crystal; case; functional; remark; result
amorphous ternary oxide containing gallium and zinc in a mole ratio of 1 to 5; "12 O atoms (those within 4 Å of the defect) at an O vacancy (charge +2; the missing O was bonded to 1 Ga and 3 Zn; nearest metals Zn at 1.8 Å, Zn at 2.1 Å, Zn at 2.3 Å, Ga at 2.5 Å and Zn at 3.2 Å)"; r2SCAN; "not checked against measurements; a learned potential made the glass; without the cell's charged background, about 0.2 eV higher per unit of positive charge"; mean O 1s binding energy shift in the initial-state approximation, relative to the same atoms without the defect 0.21 eV
β-Ga2O3:Mn (C2/m) with [Mn] = 3.2×10²¹ cm⁻³ (8.33% of the Ga sites); neutral dopants periodically arranged on Cs sites with 6-fold oxygen coordination, undoped lattice constants from r2SCAN, SOC omitted; TASK on r2SCAN geometries; "not checked against measurements; another form is close in energy, and other methods may prefer it"; "calculated lowest majority-spin in-gap impurity band centre, E − E_VBM 1.68 eV; calculated lower band edge of the lowest impurity band in the majority-spin channel inside the gap, above the valence-band top 1.50 eV; calculated lowest majority-spin in-gap IB top above the VBM 1.87 eV; occupation of the lowest majority-spin impurity-derived band between the VBM and CBM 100 %; Mn-projected weight of the lowest spin-majority gap impurity band 56 %; Mn neighbor projection of the lowest majority-spin in-gap impurity band 37 %"
Si–Ge bond cleavage in Si(OH)3-Ge(SiH3)3 (a cluster model of SiGe) by OH⁻ in aqueous solution; 3 additional explicit water molecules, 1 M etchant, associative mechanism; LC-ωPBE-D3(BJ)/SMD//B3LYP-D4; this method missed its lab check; "complexation free energy at 25 °C (reactant complex minus separated reactants) -14.0 kJ mol⁻¹; activation free energy ΔG‡ from the isolated reactants to TS1 at 25 °C (H transfer with formation of the Si-O bond) 44.7 kJ mol⁻¹; Gibbs energy change from the separated reactants to the first intermediate (adduct) at 25 °C 9.6 kJ mol⁻¹; G(INT2) − G(separated reactants) at 25 °C (bond broken, new group on the center) -40.9 kJ mol⁻¹; relative Gibbs energy of the third transition state (hydrogen transfer, 25 °C, separated reactants = 0) -28.4 kJ mol⁻¹; product-complex free energy at 25 °C, referenced to the free reactants -81.8 kJ mol⁻¹"
SiO2 on InGaZnO4 (both amorphous); "interstitial O (charge +1; spin moment 1 μB; 2.7 Å into the amorphous InGaZnO4 from the interface; nearest its centre are O at 0.0 Å, O at 1.3 Å and In at 2.4 Å) in a stack"; PBEsol on HSE06 geometries; "atoms' shifts narrowly missed their lab check; one small model of the interface; includes a wider rearrangement of the stack"; "defect-induced initial-state Zn 2p core-level shift for one atom 3.3 Å from the defect center 0.04 eV; defect-induced initial-state O 1s core-level shift for one atom 3.3 Å from the defect center 0.05 eV; defect-induced initial-state O 1s core-level shift for one atom 3.4 Å from the defect center 0.31 eV; defect-induced initial-state O 1s core-level shift for one atom 3.6 Å from the defect center 0.26 eV"